Calculated properties

Q: What does r2SCAN+rVV10 give for the reaction SiH2Cl2(g) → SiHCl2* + H* (dissociative adsorption) at the two atoms of one dimer (bare Ge and bare Ge) on adsorbate-free Ge0.875Sn0.125(001)-(2×1) with its in-plane lattice constrained to that of Ge (−1.9%) (lateral cell area of 2.56 nm²) (remark: one random arrangement of the alloy)?
A: The length of the new Si-Ge bond in the product is 2.36 Å and the length of the new H-Ge bond in the product is 1.54 Å.

Task: estimate the HSE06 on r2SCAN geometries result for an In atom (neighbours O at 2.09, 2.12, 2.12, 2.29 and 2.34 Å; nearest metal Zn at 3.10 Å; 2.35 Å from the defect) at an O vacancy (charge +1; the missing O was bonded to 2 In, 1 Ga and 1 Zn; nearest metals Ga at 1.8 Å, Zn at 2.3 Å, In at 2.4 Å, In at 3.1 Å and Ga at 3.7 Å) in reduced-density amorphous InGaZnO4 (ρ = 5.24 g cm⁻³) (remark: a learned potential made the glass; this form is never the stable one in HSE06).
Answer: net s spin on the atom (in its PAW sphere) 0.007 electrons, net p spin on the atom (in its PAW sphere) 0.002 electrons and net d spin on the atom (in its PAW sphere) 0.001 electrons

Q: What does B2GP-PLYP-D3(BJ)//ωB97X-D3(BJ) give for gaseous SH(OEt) (name: ethoxohydridosulfur) (remark: not checked against measurements)?
A: The vertical ionization energy is 9.34 eV, the adiabatic ionization energy is 8.57 eV, the adiabatic electron affinity is 0.27 eV and the anion vertical detachment energy is 2.47 eV.

Task: estimate the optB88-vdW//rev-vdW-DF2 result for CHCHCHCHC* -> CCHCHCHC* + H* on γ-TiAl(110) with Al termination (remark: not checked against measurements).
Answer: reaction energy (each species adsorbed separately) -0.51 eV

Q: What does DFT (r2SCAN) give for interstitial K in amorphous SiBCN containing 8% H (charge state q = +1, lowest-energy site per supercell, averaged over supercells) (remark: this method missed its lab check; the glass is a bond-switching model; the guest binds to a flaw of the glass in some cells)?
A: The distance from K to its nearest atom is 2.86 Å.

Q: What does r2SCAN-D4//PBE0-D3(BJ) give for the gas-phase reaction ZrCp2I2 → ZrCp2I + I (remark: not checked against measurements)?
A: The bond dissociation enthalpy at 298 K is 277.2 kJ/mol.

Q: What does rev-vdW-DF2 give for the decomposition of surface-bound CFO to surface-bound CO and fluorine adatom on Co(0001)?
A: The C-F distance in the transition state (breaking bond) is 1.51 Å, the magnitude of the transition state's imaginary frequency (rigid slab) is 110 cm-1, the net Bader charge on the adsorbate in the transition state is -0.72 e and the zero-point correction to the forward barrier is -0.05 eV.

Task: estimate the B2GP-PLYP-D3(BJ)//ωB97X-D3(BJ) result for the gas-phase ion-pair formation e⁻ + SnMe2Et → SnMeEt⁺ + CH3⁻ + e⁻ (remark: not checked against measurements).
Answer: thermochemical threshold energy at 0 K 9.13 eV

Q: What does ωB97M-V/SMD//B3LYP-D4 give for the silicon nitride wet-etch step in which aqueous HF with H3PO4 breaks the Si-N bond of the model cluster Si(NH2)3-NHSiH3 (reactants plus 3 explicit H2O, preformed etchant complex conc. 1 M, associative mechanism) (remark: this method missed its lab check; the change with temperature is unreliable; probably overstates the barrier, as another protonated group would leave first; ωB97M-V's Si-N barriers are far below those from measured etch rates)?
A: The Gibbs energy barrier at 80 °C (largest rise from the reactants or any minimum reached first, even off the path) is 98.1 kJ/mol, the log10 of the Eyring rate per bond in s⁻¹ (80 °C, 1 mol/L of preassociated etchant) is -1.6, the Gibbs energy barrier at 160 °C (largest rise from the reactants or any minimum reached first, even off the path) is 97.6 kJ/mol and the log10 of the Eyring rate per bond in s⁻¹ (160 °C, 1 mol/L of preassociated etchant) is 1.2.

Task: estimate the transition-state theory on ωB97M-V//r2SCAN+rVV10 result for the reaction O-H* + Ru(EtCp)2 → O-Ru(EtCp)* + EtCpH (Ru(EtCp)2 = bis(ethylcyclopentadienyl)ruthenium) at a full inhibitor layer of (dimethylamino)trimethylsilane (bound by SiMe3(NMe2) + H* → SiC3H9* + C2H7N; 3.0 per nm²), less one molecule per cell, on hydroxylated m-ZrO2(-111) with 4.5 × 10¹⁴ bridging OH/cm² (lateral cell area 1.33 nm², under 10 Pa of gas) (remark: not checked against measurements; with estimated vibrations).
Answer: log10 of the net rate per site in s⁻¹, ignoring competing reactions (150 °C) -31.2, log10 of the net rate per site in s⁻¹, ignoring competing reactions (250 °C) -25.4 and log10 of the net rate per site in s⁻¹, ignoring competing reactions (350 °C) -21.6

Q: What does HISS give for an O-site vacancy in bixbyite Y2O3 (total magnetization (μB): 0 for q = 0, 1 for q = -1) (remark: such values missed their lab check)?
A: The relaxation energy (charge 0, from the geometry of charge -1) is 0.86 eV, the Huang Rhys factor (charge 0, from the geometry of charge -1) is 21, the effective phonon energy (charge 0, along the 0/-1 configuration coordinate) is 34 meV, the relaxation energy (charge -1, from the geometry of charge 0) is 0.76 eV, the Huang Rhys factor (charge -1, from the geometry of charge 0) is 18 and the effective phonon energy (charge -1, along the 0/-1 configuration coordinate) is 32 meV.

Task: estimate the r2SCAN molecular dynamics result for the recoil ejection of GeH2 from the surface of hydrogen-terminated Si0.5Ge0.5 (100)-(2×1) with singly capped dimer atoms, modified by adding 0.8 × 10¹⁴ cm⁻² of HCl (kick along the outward normal to the group GeH2 as a whole, which has 1 Ge-Si and 1 Ge-Ge bonds to the surface and whose Ge lies 1.76 Å below the highest atom, 1.22 nm² cell at 0 K, one trajectory after a recoil of 5.417 eV).
Answer: greatest force pulling the GeH2 back 3.22 eV/Å, rise of the GeH2 at the greatest force 1.06 Å, angle of its flight from the normal (as the GeH2 comes clear) 7 degrees, kinetic energy of its lateral motion (as the GeH2 comes clear) 0.00 eV, kinetic energy of its rotation and vibration (as the GeH2 comes clear) 0.02 eV and kinetic energy of the slab (as the GeH2 comes clear) 0.73 eV